Computed values

When K<sub>4</sub>Ge(P<sub>2</sub>S<sub>6</sub>)<sub>2</sub> (C2/c) is calculated with PBE+D3, the theoretical band gap is 1.97 eV. When K4Ge(P2S6)2 (monoclinic) is measured, the band gap is 3.0 eV (single crystal).

When tetragonal AgGaS<sub>2</sub> is calculated with GGA-PBEsol, the formation energy is -0.52 eV/atom. Experiment gives it a formation enthalpy of -302.8 kJ/mol (298 K, EMF).

We ran LAK on Tl<sub>2</sub>Te (C2/c) and found that its formation energy is -0.40 eV/atom. Measurements on it find a formation enthalpy of -19.2 kcal/mol (298 K).

When rhombohedral S is calculated with r²SCAN+rVV10, the a is 10.724 Å and the c-axis length is 4.176 Å. Experimentally, S (R-3) has a = 10.818, c = 4.28 Å (rhombohedral S6, hexagonal axes).